DFT results

Within WC, ordered BaZr₀.₅Ti₀.₅O₃ (#38) (remark: doubtful) is found to have a hole effective mass (harmonic mean over directions) of 1.214 mₑ.
Ca₂BiTaO₆ (#87) (under 8 GPa) was studied in r2SCAN, where its hole effective mass (harmonic mean over directions) equals 0.451 mₑ.
PbMnSe₂ (#141) was studied in PBE (remark: doubtful: the gap is so narrow that the bands may be inverted), where its hole effective mass (harmonic mean over directions) equals 0.261 mₑ.
ScGe₂TaO₆ (#225) was studied in PBE (remark: doubtful), where its hole effective mass (harmonic mean over directions) equals 1.640 mₑ.
ordered Ge₀.₅Si₂.₅N₄ (#6) (-1.2% (001) biaxial strain) was studied in PBE, where its hole effective mass (harmonic mean over directions) equals 1.145 mₑ, its E_strain equals 4.504 meV/atom and its average in-plane stress (σ_xx + σ_yy)/2 (tensile > 0) equals -5.377 GPa.
Within r2SCAN, rhombohedral GaLaO₃ (#167) (remark: doubtful) is found to have a hole effective mass (harmonic mean over directions) of 1.364 mₑ.
K3Cd2Cl7 (I4/mmm) was studied in LDA (remark: doubtful), where its hole effective mass (harmonic mean over directions) equals 1.797 mₑ.
GeO₂ (germanium dioxide) (#119) was studied in PBE (remark: doubtful), where its hole effective mass (harmonic mean over directions) equals 4.929 mₑ.